Calculated properties

PET-MAD-S 1.6+D3(BJ) (machine-learned potential) run on ZnAt2 (P42/nmc) finished: volume = 38.1 Å³ per atom
PET-MAD-S 1.6 (machine-learned potential) run on Sc3As2S (Immm), at 15 GPa (remark: without LO-TO splitting) finished: highest zone-center phonon frequency = 346 cm⁻¹
HSE run on intermetallic TaIrCo (No. 194) finished: density of states within about 0.2 eV of the Fermi level = 0.470 states/eV per atom, shear modulus (Hill average) = 150.7 GPa, Young's modulus (Hill average) = 389.5 GPa, elastic constant C11 = 545.7 GPa, elastic constant C12 = 253.8 GPa, elastic constant C13 = 160.1 GPa
OFR2 run on intermetallic V3Ru2Ir (No. 12), fixed V3Co2Ir cell finished: computed band gap = 0.00 eV
GGA-PBEsol run on intermetallic Nb3Cu2Al (No. 123) finished: volume = 15.1 Å³ per atom
r²SCAN run on Sr2AgO2I (No. 166) finished: lowest optical phonon at the zone centre (negative if imaginary) = 53.40 cm⁻¹, mean lattice thermal conductivity at 300 K = 4.146 W/(m K), lattice thermal conductivity across the c axis at 300 K = 4.532 W/(m K), lattice thermal conductivity along the c axis at 300 K = 3.372 W/(m K), mean lattice thermal conductivity at 300 K with a single isotope of each element = 4.168 W/(m K)
MS-PBEl run on CaAgI5Br (No. 1) (remark: doubtful: it includes the strain energy of another functional's geometry) finished: formation energy = -0.65 eV per atom
HSE run on gadolinium boride Gd2B (No. 166) finished: computed band gap = 0.00 eV